phonons at Γ and the response to a field (r²SCAN) gives AgCuB2Se4 [P2221] (temperature: 900, bands: hse06, carriers: electrons, doping: 19) an AMSET input static dielectric constant ε0 of 10.2 and an effective polar-mode energy Epo of 29 meV.
phonons at Γ and the response to a field (r²SCAN+rVV10) gives CuCdAuSiTe4 [Pc] an AMSET input static dielectric constant ε0 of 13.4 and an effective polar-mode energy Epo of 14 meV.
phonons at Γ and the response to a field (r²SCAN+rVV10) predicts that Mg3Cd5Sb8 [P1] (temperature: 900, bands: hse06, carriers: holes, doping: 19) has an AMSET input static dielectric constant ε0 of 24.0 and an effective polar-mode energy Epo of 13 meV.
phonons at Γ and the response to a field (r²SCAN+rVV10) gives Ga2GeTe [I-42d] (temperature: 300, carriers: holes, doping: 19) an AMSET input static dielectric constant ε0 of 16.1 and an effective polar-mode energy Epo of 23 meV.
phonons at Γ and the response to a field (r²SCAN) predicts that zinc gold aluminum telluride (Zn2AuAlTe4) [I-42m] (temperature: 600, bands: hse06, carriers: holes, doping: 19) has an AMSET input static dielectric constant ε0 of 11.7 and an effective polar-mode energy Epo of 21 meV.
phonons at Γ and the response to a field (r²SCAN) gives CuInSiTe4 [I-4] (temperature: 900, bands: hse06, carriers: electrons, doping: 19) an AMSET input static dielectric constant ε0 of 12.5 and an effective polar-mode energy Epo of 20 meV.
phonons at Γ and the response to a field (r²SCAN+rVV10) predicts that tin sulfide (Sn3S4) [C2/m] has an AMSET input static dielectric constant ε0 of 36.7 and an effective polar-mode energy Epo of 23 meV.
phonons at Γ and the response to a field (r²SCAN) predicts that Cd2Te3O8 [C2/c] (temperature: 900, bands: hse06, carriers: holes, doping: 19) has an AMSET input static dielectric constant ε0 of 15.0 and an effective polar-mode energy Epo of 43 meV.
phonons at Γ and the response to a field (r²SCAN) gives Ag2BeSiTe4 [I-4] (temperature: 600, bands: hse06, carriers: electrons, doping: 19) an AMSET input static dielectric constant ε0 of 10.7 and an effective polar-mode energy Epo of 24 meV.
phonons at Γ and the response to a field (r²SCAN) gives barium silver scandium telluride (BaAgScTe3) [Cmcm] (temperature: 600, bands: hse06, carriers: electrons, doping: 19) an AMSET input static dielectric constant ε0 of 22.2 and an effective polar-mode energy Epo of 20 meV.
phonons at Γ and the response to a field (r²SCAN+rVV10) gives CdSb2Te4 [R-3m] (temperature: 600, bands: hse06, carriers: holes, doping: 19) an AMSET input static dielectric constant ε0 of 88.3 and an effective polar-mode energy Epo of 17 meV.
phonons at Γ and the response to a field (r²SCAN+rVV10) predicts that ordered Sb2Se2.5S0.5 [R3m] (temperature: 600, bands: hse06, carriers: holes, doping: 19) has an AMSET input static dielectric constant ε0 of 149.9 and an effective polar-mode energy Epo of 23 meV.